Computed values

Q: What does scalar-relativistic CCSD(T) give for the Cs + Lu system (two neutral atoms in free space) (lowest potential curve found, separated-atom asymptote set to zero) (remark: not checked against measurements)?
A: The pair potential V(r) at r = 0.4 Å is 8384.1 eV, the pair potential V(r) at r = 0.7 Å is 1276.2 eV, the pair potential V(r) at r = 0.8 Å is 756.7 eV, the pair potential V(r) at r = 0.9 Å is 471.9 eV, the pair potential V(r) at r = 1 Å is 306.3 eV and the pair potential V(r) at r = 1.1 Å is 203.4 eV.

Task: estimate the DFT (r2SCAN) result for an O atom (bonded to 2 In and 2 Zn; 3.41 Å from the defect) at an O vacancy (charge 0; the missing O was bonded to 1 In and 3 Zn; nearest metals Zn at 1.7 Å, Zn at 1.9 Å, In at 2.2 Å, Zn at 2.4 Å and Zn at 3.1 Å) in amorphous indium-zinc oxide (1:3 In:Zn) (remark: not checked against measurements; a learned potential made the glass; it may ionize in a larger cell; with the core hole its sign may differ).
Answer: initial-state O 1s core-level binding energy shift relative to the O average in the defect-free film -0.17 eV and defect-induced initial-state shift in the O 1s binding energy of the same atom -0.15 eV

Q: What does r2SCAN molecular dynamics give for one impact of a neutral 50 eV Ar atom on pristine Si(100) in the p(2×2) asymmetric-dimer structure (θ = 0° from the surface normal, impact parameter b = 1.79 Å (Si, top layer) and 0.84 Å (Si, depth 1.4 Å), T_slab = 0 K, depth = 0 at the topmost host atom, negative above) (remark: one trajectory, not a mean)?
A: The potential energy change at 27.3 fs is 15.59 eV, the potential energy change at 74.9 fs is 26.58 eV, the potential energy change at 207 fs is 30.22 eV, the potential energy change at 279 fs is 27.42 eV, the potential energy change at 357 fs is 22.43 eV and the potential energy change at 399 fs is 21.59 eV.

Q: What does r2SCAN on PBEsol geometries give for Ta₃₀Al₄₅C₂₅ (amorphous) (quenched from the melt) (remark: some light atoms bonded to each other; a learned potential made the glass)?
A: The g(EF) is 0.36 states/(eV atom).